## Rb₂Mg₂O₃ (I2₁3, cubic)
HSE results
theoretical band gap: 3.06 eV

## cubic SrCuO₃
r²SCAN results
theoretical band gap: 0.00 eV

## AlOCl (F-43m, cubic)
GGA-PBE results
theoretical band gap: 4.17 eV

## La₂NiBeI (P-6m2, hexagonal)
r2SCAN+rVV10 results
theoretical band gap: 0.00 eV

## Y₂CF₂ (R-3m, rhombohedral)
HSE results
theoretical band gap: 1.76 eV

## Ra₂BiPaO₆ (R-3, rhombohedral)
HSE06 with spin-orbit coupling results
theoretical band gap: 3.34 eV

## half-Heusler ZrRhBi, start: r²SCAN
GW (G₀W₀@r2SCAN) results
theoretical band gap: 1.41 eV

## Zr₅RuSb₃ (P6₃/mcm, hexagonal)
GGA-PBE results
theoretical band gap: 0.00 eV